crystal & case & theory & bond length d(O-H) [angstrom] & bond length d(O-Si) [angstrom] & length of the O-V bond to the adsorbed species [angstrom] & donated H-bond length (H···O) [angstrom] \\
\hline
α-cristobalite SiO$_{2}$(101) surface with 4.9 single silanol groups per nm² & surface O atom (bonded to H and Si, and to V of the adsorbate; donating an H bond to O; 0.3 Å below the adsorbate-free surface's top heavy atom) beside intact adsorbed VOCl3, coverage 0.61 per nm² & r2SCAN+rVV10 & 0.98 & 1.67 & 2.25 & 2.15 \\